{"compound": "Rh5AgGa4", "space_group": "P4/mmm", "method": "DFT-r2SCAN", "optical absorption per unit volume of a small spherical particle in water between 400 and 700 nm [μm²/μm³]": 16, "optical absorption per unit volume of a small spherical particle in water between 700 and 1350 nm [μm²/μm³]": 6.0}
{"compound": "Fe15Pd", "space_group": "Pm-3m", "method": "DFT-r2SCAN", "optical absorption per unit volume of a small spherical particle in water between 400 and 700 nm [μm²/μm³]": 16, "optical absorption per unit volume of a small spherical particle in water between 700 and 1350 nm [μm²/μm³]": 5.8}
{"compound": "La2AgAu", "space_group": "Pm", "method": "DFT-r2SCAN", "optical absorption per unit volume of a small spherical particle in water between 400 and 700 nm [μm²/μm³]": 30, "optical absorption per unit volume of a small spherical particle in water between 700 and 1350 nm [μm²/μm³]": 5.5}
{"compound": "Sc2Hf3Al", "space_group": "Cmmm", "method": "DFT-r2SCAN", "optical absorption per unit volume of a small spherical particle in water between 400 and 700 nm [μm²/μm³]": 17, "optical absorption per unit volume of a small spherical particle in water between 700 and 1350 nm [μm²/μm³]": 4.1}
{"compound": "CaMgCuAl", "space_group": "C2/m", "method": "DFT-r2SCAN", "optical absorption per unit volume of a small spherical particle in water between 400 and 700 nm [μm²/μm³]": 21, "optical absorption per unit volume of a small spherical particle in water between 700 and 1350 nm [μm²/μm³]": 3.7}
{"compound": "CaLa2Cu", "space_group": "Cmcm", "method": "DFT-r2SCAN", "optical absorption per unit volume of a small spherical particle in water between 400 and 700 nm [μm²/μm³]": 26, "optical absorption per unit volume of a small spherical particle in water between 700 and 1350 nm [μm²/μm³]": 5.1}
{"compound": "Ni2PdGe2", "space_group": "Immm", "method": "DFT-r2SCAN", "optical absorption per unit volume of a small spherical particle in water between 400 and 700 nm [μm²/μm³]": 18, "optical absorption per unit volume of a small spherical particle in water between 700 and 1350 nm [μm²/μm³]": 6.4}
{"compound": "V2NiAl", "space_group": "P4/mmm", "method": "DFT-r2SCAN", "optical absorption per unit volume of a small spherical particle in water between 400 and 700 nm [μm²/μm³]": 12, "optical absorption per unit volume of a small spherical particle in water between 700 and 1350 nm [μm²/μm³]": 5.6}